DFT results

With an independent-particle absorption spectrum with spin-orbit coupling (r2SCAN, with HSE06's shift), we obtain for AgBiW2O8 (C2/m) (gap: HSE06, wavelength: 589, thickness: 500) a calculated absorption onset offset E_onset − Eg including SOC of 0.15 eV, a refractive index n at 589 nm (with SOC) of 2.38 and a birefringence at 589 nm with SOC of 0.135.